First-principles data

## amorphous SiO2 surface with an OH density of 4.1 nm⁻², reaction [C5H13O2Si]* + Mo(CO)6 → [C5H13O2Si]Mo(CO)5* + CO at a full inhibitor layer of trimethoxy(propyl)silane (bound by Si(nPr)(OMe)3 + H* → SiC5H13O2* + CH4O; 2.8 per nm²), less one molecule per cell,, 1.45 nm² supercell
r²SCAN+rVV10 results
remark: one patch of a glass that a learned potential made; the slab has a lower form
partial charge of the reacting O atom at the transition state from Bader analysis: -1.42 e
partial charge of the reacting Mo atom at the transition state from Bader analysis: 1.45 e
partial charge of the reacting C atom at the transition state from Bader analysis: 1.13 e